DFT results

## Be3Se2Te (No. 36)
HSE results
calculated electronic band gap: 3.61 eV

## O4Sn2Zr (No. 14)
HSE results
calculated minimum direct band gap: 1.34 eV